First-principles data

Task: estimate the DFT-LDA result for tetragonal Pb4SSe2Te (P-4m2, no. 115) (remark: doubtful: it includes the strain energy of another functional's geometry).
Answer: formation energy from the elements -0.19 eV atom⁻¹

Task: estimate the r2SCAN+D3(BJ) result for trigonal In2Al4As5P (P3m1, no. 156) (remark: doubtful: it includes the strain energy of another functional's geometry).
Answer: formation energy from the elements -0.51 eV atom⁻¹

Task: estimate the PET-MAD-S 1.6 (machine-learned potential) result for monoclinic Ag2ZnSiS2Te2 (Cm, no. 8).
Answer: formation energy from the elements -0.38 eV atom⁻¹

Q: What does GGA-PBEsol give for hexagonal BaAg2Ge3 (P6/mmm, no. 191)?
A: The formation energy from the elements is -0.22 eV atom⁻¹.

Q: What does MACE-MPA-0 (machine-learned potential) give for Pd3Co3Ni (I4mm)?
A: The formation energy from the elements is 0.01 eV atom⁻¹.

Q: What does GGA-PBEsol give for ScInGaAlS6 (R3)?
A: The formation energy from the elements is -0.98 eV atom⁻¹.

Q: What does HSE give for monoclinic FeMoSe4 (P2/c, no. 13)?
A: The formation energy from the elements is -0.16 eV atom⁻¹.

Q: What does GGA-PBEsol give for tetragonal LaZnAl2Sn (I4mm, no. 107)?
A: The formation energy from the elements is -0.39 eV atom⁻¹.